DFT results

* Mg3ZnSe4 [Amm2], +2% biaxial strain in the (010) plane, other dimensions held: r²SCAN+D4 average high-frequency dielectric constant 4.514, direction-averaged n(0) 2.125